First-principles data

At the PBE+D3(BJ) level, a sheet of BiSbSe2Te (space group R3m) (layer number N = 1) shows an ionization potential (IP) of 5.6 eV.